Computed values

- Li$_2$SrAs$_2$ [I4/mmm]: r2SCAN+rVV10 volume 20.2 Å³ per atom
- KNa$_2$BN$_2$ [I4/mmm]: r2SCAN meta-GGA calculated least direct gap 2.83 eV